DFT results

aqueous [Ca(HSO4)(H2O)7]⁺ ion, square antiprismatic, singlet, ligand bound by 1 sulfuryl O, protonated at sulfuryl O; ligand, in any protonation state: sulfate by B3LYP-D4/C-PCM with 12 explicit outer waters -> mean bond length from Ca to the ligand's sulfuryl O 2.523 angstrom, average Ca–OH₂ bond length 2.510 angstrom, number of H-bonds donated to outer-shell waters 13, number of hydrogen bonds accepted from outer-sphere water molecules 6